| crystal | symmetry | system | theory | remark | result |
|---|---|---|---|---|---|
| PdNb2S3Se3 | Cm | - | r²SCAN+D3(BJ) | - | calculated E$_{gap}$ 0.00 eV |
| tetragonal IrPtCoAl$_{3}$ | P4mm, tetragonal | - | GGA-PBEsol | - | electronic DOS in a window of about ±0.2 eV centered on the Fermi energy 0.380 states/eV per atom |
| rhombohedral Sr$_{2}$F$_{3}$Cl | R3m, rhombohedral | - | PET-MAD-S 1.6 (machine-learned potential) | - | lowest zone-center optical phonon frequency (negative if imaginary) 67.40 1/cm |
| zircon (ZrSiO$_{4}$) | - | (110) face, 9.3 Å slab | HSE06@PBE | - | calculated lowest direct band-gap energy E$_{dir}$ 6.531 eV |
| monoclinic Ta$_{3}$SiGe$_{5}$ | C2, monoclinic | - | GGA-PBE | doubtful: it includes the strain energy of another functional's geometry | energy relative to the composition-weighted average of TaSi$_{2}$ and TaGe$_{2}$ in their P6222 forms 12.69 meV per atom |
| ullmannite (NiSbS) | - | (001) face, 11.7 Å slab | r²SCAN | - | electron work function 4.75 eV |
| tetragonal Ti$_{3}$Nb$_{2}$N$_{5}$(110) slab | I4/mmm, tetragonal | 6.4 Å slab | GGA-PBE | - | electron work function 2.74 eV |
| MgLiBi | F-43m | (110) surface, 4.6 Å film | GGA-PBEsol | doubtful: the cells may differ in a second way, such as a distortion that only some of them made, so their differences needn't come from the stated change | conduction band minimum below the vacuum level 3.18 eV |